Computed values

Q: What does r2SCAN give for a vacancy of Al in α-Al2O3 (R-3c) (net spin 3 μB at charge +2 and 2 μB at charge +1) (remark: the same atoms are lower as another defect; the spin is unsure)?
A: The generalized coordinate change ΔQ, charge states +2/+1 is 1.30 amu^½ Å and the largest shift in atomic position between the relaxed +2 and +1 charge states is 0.10 Å.

Q: What does r2SCAN give for $\mathrm{Co_{i}}$ in baddeleyite-type HfO$_{2}$ (spin-polarized, total moment 0 μB at charge state -1 and 1 μB at charge state -2) (remark: one charge is never the lowest (negative U); one charge would lose its carrier to a band)?
A: The generalized coordinate change ΔQ, charge states -1/-2 is 6.94 amu^½ Å and the largest shift in atomic position between the relaxed -1 and -2 charge states is 0.88 Å.

Q: What does HSE06 give for Ru on Zr's site in monoclinic ZrO2 (P21/c) (net spin 1 μB at charge -3 and 0 μB at charge -4, in a metastable form at charge -4) (remark: one charge is never the lowest (negative U); it has rearranged away from the named sites)?
A: The generalized coordinate change ΔQ, charge states -3/-4 is 3.60 amu^½ Å and the largest shift in atomic position between the relaxed -3 and -4 charge states is 0.33 Å.

Q: What does r2SCAN give for interstitial F in InGaZnO4 (P2/m) (with its cations ordered, net spin 2 μB at charge +1 and 1 μB at charge 0, in a metastable form at charge 0) (remark: the same atoms are lower as another defect; one charge would lose its carrier to a band)?
A: The generalized coordinate change ΔQ, charge states +1/0 is 4.12 amu^½ Å and the largest shift in atomic position between the relaxed +1 and 0 charge states is 0.42 Å.

Q: What does HSE06 give for $\mathrm{S_{O}}$ in bixbyite In$_{2}$O$_{3}$ (spin-polarized, total moment 1 μB at charge state +1 and 0 μB at charge state 0) (remark: one charge is never the lowest (negative U))?
A: The generalized coordinate change ΔQ, charge states +1/0 is 3.39 amu^½ Å and the largest shift in atomic position between the relaxed +1 and 0 charge states is 0.33 Å.

Q: What does HISS give for $\mathrm{Rh_{Si}}$ in 4H-SiC (No. 186) (h configuration on the Si sublattice, M(q = 0) = 1 μ_B, M(q = -1) = 2 μ_B)?
A: The generalized coordinate change ΔQ, charge states 0/-1 is 0.75 amu^½ Å and the largest shift in atomic position between the relaxed 0 and -1 charge states is 0.09 Å.

Q: What does r2SCAN give for $\mathrm{Nb_{Ge}}$ in Ge-I (spin-polarized, total moment 1 μB at charge state 0 and 2 μB at charge state -1) (remark: one charge would lose its carrier to a band)?
A: The generalized coordinate change ΔQ, charge states 0/-1 is 0.98 amu^½ Å and the largest shift in atomic position between the relaxed 0 and -1 charge states is 0.02 Å.

Q: What does HSE06 give for Ge on N's site in beta-Si3N4 (P63/m) (on the N site with 3 Si neighbours at a mean 1.73 Å, net spin 0 μB at charge +3 and 1 μB at charge +2, in a metastable form at charge +3) (remark: one charge is never the lowest (negative U))?
A: The generalized coordinate change ΔQ, charge states +3/+2 is 4.86 amu^½ Å and the largest shift in atomic position between the relaxed +3 and +2 charge states is 0.66 Å.

Task: estimate the HSE06 result for a nearest-neighbor $\mathrm{Sn_{Si}}$–$\mathrm{H_{i}}$ pair in diamond cubic Si (No. 227) (spin-polarized, total moment 1 μB at charge state 0 and 0 μB at charge state -1) (remark: one charge is never the lowest (negative U)).
Answer: generalized coordinate change ΔQ, charge states 0/-1 1.63 amu^½ Å and largest shift in atomic position between the relaxed 0 and -1 charge states 0.12 Å

Q: What does DD-r2SCAN give for $\mathrm{P_{O}}$ in rocksalt MgO (spin-polarized, total moment 0 μB at charge state +5 and 1 μB at charge state +4) (remark: it has rearranged away from the named sites; one charge is never the lowest (negative U); an unsure charge correction)?
A: The generalized coordinate change ΔQ, charge states +5/+4 is 6.66 amu^½ Å and the largest shift in atomic position between the relaxed +5 and +4 charge states is 0.71 Å.

Task: estimate the DD-r2SCAN result for $\mathrm{Al_{Si}}$ in alpha-quartz SiO$_{2}$ (spin-polarized, total moment 2 μB at charge state +1 and 1 μB at charge state 0).
Answer: generalized coordinate change ΔQ, charge states +1/0 2.22 amu^½ Å and largest shift in atomic position between the relaxed +1 and 0 charge states 0.19 Å

Task: estimate the DD-r2SCAN result for $\mathrm{Ir_{i}}$ in zincblende GaAs (net magnetization 2 μB (q = +1), 1 μB (q = 0), metastable geometry for q = +1) (remark: the spin is unsure).
Answer: generalized coordinate change ΔQ, charge states +1/0 5.31 amu^½ Å and largest shift in atomic position between the relaxed +1 and 0 charge states 0.32 Å

Q: What does HSE06 give for N-vacancy defect near the interface between Al$_{2}$O$_{3}$ and GaN(0001) (depth 1.5 Å in GaN, interface 1 = Ga-polar (0001) GaN meeting Al$_{2}$O$_{3}$, 4 Ga nearest neighbours) (remark: one site in one model; the defect moves or rebonds away from this site; includes a wider rearrangement of the stack; not converged with the cell's size; this method missed its lab check; includes rebonding)?
A: The offset ΔQ of the potential energy minima in the configuration coordinate diagram, +3/+1 is 13.3 amu^½ Å.

Task: estimate the DD-r2SCAN result for a vacancy of C in C (Fd-3m) (net spin 3 μB at charge -1 and 2 μB at charge -2).
Answer: generalized coordinate change ΔQ, charge states -1/-2 0.36 amu^½ Å and largest shift in atomic position between the relaxed -1 and -2 charge states 0.03 Å

Q: What does HSE06 give for a vacancy of O in Si2N2O (Cmc21) (net spin 0 μB at charge +2 and 1 μB at charge +1) (remark: one charge is never the lowest (negative U))?
A: The generalized coordinate change ΔQ, charge states +2/+1 is 4.32 amu^½ Å and the largest shift in atomic position between the relaxed +2 and +1 charge states is 0.52 Å.

Task: estimate the r2SCAN result for $\mathrm{V_{Zr}}$ in ordered Hf$_{0.5}$Zr$_{0.5}$O$_{2}$ (No. 7) (net magnetization 0 μB (q = -2), 1 μB (q = -3), metastable geometry for q = -2) (remark: one charge is never the lowest (negative U)).
Answer: generalized coordinate change ΔQ, charge states -2/-3 4.71 amu^½ Å and largest shift in atomic position between the relaxed -2 and -3 charge states 0.44 Å

Task: estimate the HISS result for a vacancy of O in wurtzite ZnO (P63mc) (net spin 0 μB at charge +2 and 1 μB at charge +1) (remark: one charge is never the lowest (negative U)).
Answer: generalized coordinate change ΔQ, charge states +2/+1 5.93 amu^½ Å and largest shift in atomic position between the relaxed +2 and +1 charge states 0.36 Å

Task: estimate the HISS result for $\mathrm{Ga_{P}}$ in zincblende InP (No. 216) (spin-polarized, total moment 2 μB at charge state +2 and 3 μB at charge state +1) (remark: one charge is never the lowest (negative U); the same atoms are lower as another defect; the spin is unsure).
Answer: generalized coordinate change ΔQ, charge states +2/+1 5.97 amu^½ Å and largest shift in atomic position between the relaxed +2 and +1 charge states 0.49 Å

Q: What does HSE06 give for a vacancy of O next to a vacancy of O in beta-Ga2O3 (C2/m) (on the O site with 3 Ga neighbours at a mean 1.91 Å and the O site with 3 Ga neighbours at a mean 1.87 Å, net spin 0 μB at charge +2 and 1 μB at charge +1) (remark: one charge is never the lowest (negative U))?
A: The generalized coordinate change ΔQ, charge states +2/+1 is 5.23 amu^½ Å and the largest shift in atomic position between the relaxed +2 and +1 charge states is 0.56 Å.

Task: estimate the HISS result for $\mathrm{N_{Al}}$ in w-AlN (net magnetization 1 μB (q = -3), 0 μB (q = -4), metastable geometry for q = -3) (remark: an unsure charge correction).
Answer: generalized coordinate change ΔQ, charge states -3/-4 5.01 amu^½ Å and largest shift in atomic position between the relaxed -3 and -4 charge states 0.85 Å

Task: estimate the DD-r2SCAN result for interstitial N in wurtzite GaN (P63mc) (net spin 1 μB at charge +2 and 2 μB at charge +1).
Answer: generalized coordinate change ΔQ, charge states +2/+1 2.42 amu^½ Å and largest shift in atomic position between the relaxed +2 and +1 charge states 0.20 Å

Task: estimate the HSE06 result for N-vacancy defect near the interface between Si$_{3}$N$_{4}$ and Si(111) (3.6 Å from interface 2 in a-Si$_{3}$N$_{4}$, coordinated by 3 Si) (remark: one site in one model; one charge is only metastable; the glass itself may hold the carrier; includes a wider rearrangement of the stack; its rebonding leaves an atom further out short of a bond; not converged with the cell's size; this method missed its lab check; includes rebonding).
Answer: offset ΔQ of the potential energy minima in the configuration coordinate diagram, +1/-1 13.0 amu^½ Å

Q: What does HSE06 give for interstitial H in hexagonal La2O3 (P-3m1) (net spin 0 μB at charge +1 and 1 μB at charge 0) (remark: one charge is never the lowest (negative U))?
A: The generalized coordinate change ΔQ, charge states +1/0 is 3.01 amu^½ Å and the largest shift in atomic position between the relaxed +1 and 0 charge states is 0.13 Å.

Task: estimate the HSE06 result for oxygen interstitial close to the amorphous Al$_{2}$O$_{3}$/amorphous InGaZn$_{4}$O$_{7}$ interface (7.0 Å into the amorphous InGaZn4O7 from interface 2, bonded to 1 In + 3 Zn at charge +2, bonded to 1 Ga + 2 In + 1 Zn at charge -2) (remark: one site in one model; a metastable level; the glass itself may hold the carrier; the defect moves or rebonds away from this site; this method missed its lab check; includes rebonding).
Answer: offset ΔQ of the potential energy minima in the configuration coordinate diagram, 0/-1 12.5 amu^½ Å

Q: What does HSE06 give for V_O near an interface of HfO$_{2}$/SiO$_{2}$/Si(001) (0.1 Å deep in a-SiO$_{2}$ from interface 1 with the top (001) surface of Si, 2-fold Si-coordinated site) (remark: one site in one model; one charge is only metastable; this method missed its lab check; includes rebonding)?
A: The offset ΔQ of the potential energy minima in the configuration coordinate diagram, 0/-2 is 9.6 amu^½ Å.

Task: estimate the HSE06 result for oxygen vacancy near the a-Al$_{2}$O$_{3}$/a-InGaZnO$_{4}$ interface (site with 3 Ga and 1 Zn neighbors in amorphous InGaZnO$_{4}$, 3.9 Å away from interface 2) (remark: one site in one model; one charge is only metastable; the glass itself may hold the carrier; not converged with the cell's size; an unsure charge correction; a lower structure may be missing; this method missed its lab check; includes rebonding).
Answer: offset ΔQ of the potential energy minima in the configuration coordinate diagram, +2/0 22.7 amu^½ Å

Task: estimate the HSE06 result for an O vacancy near the interface of Al2O3 on Si(001) (3.8 Å into the amorphous Al2O3 from interface 2, the lower (001) face of Si against Al2O3, at a site bonded to 3 Al) (remark: one site in one model; a metastable level; includes a wider rearrangement of the stack; not converged with the cell's size; an unsure charge correction; a lower structure may be missing; this method missed its lab check; includes rebonding).
Answer: offset ΔQ of the potential energy minima in the configuration coordinate diagram, +2/+1 11.7 amu^½ Å

Q: What does HSE06 give for oxygen interstitial close to the amorphous Al$_{2}$O$_{3}$/amorphous InGa$_{3}$Zn$_{2}$O$_{8}$ interface (on the a-Al$_{2}$O$_{3}$ side, 2.9 Å from interface 2, bonds: 2 O at charge +2, 3 Al at charge -2) (remark: one site in one model; one charge is only metastable; the glass itself may hold the carrier; this method missed its lab check; includes rebonding)?
A: The offset ΔQ of the potential energy minima in the configuration coordinate diagram, +2/+1 is 5.6 amu^½ Å.

Q: What does HSE06 give for an O vacancy near the interface of Hf0.5Zr0.5O2/SiO2 on Si(001) (0.1 Å into the amorphous Hf0.5Zr0.5O2 from interface 3, the second interface of SiO2 with Hf0.5Zr0.5O2, at a site bonded to 1 Si + 1 Zr) (remark: one site in one model; one charge is only metastable; this method missed its lab check; includes rebonding)?
A: The offset ΔQ of the potential energy minima in the configuration coordinate diagram, +1/0 is 10.9 amu^½ Å.

Q: What does HSE06 give for H interstitial near the nitrided SiO$_{2}$/4H-SiC interface on the polar faces (in amorphous SiO$_{2}$, 3.5 Å from interface 1 (nitrided SiO$_{2}$ on Si-face 4H-SiC(0001)), bonded to 1 O for q = +1 and 1 Si for q = -1) (remark: one site in one model; a metastable level; this method missed its lab check; includes rebonding)?
A: The offset ΔQ of the potential energy minima in the configuration coordinate diagram, 0/-1 is 5.3 amu^½ Å.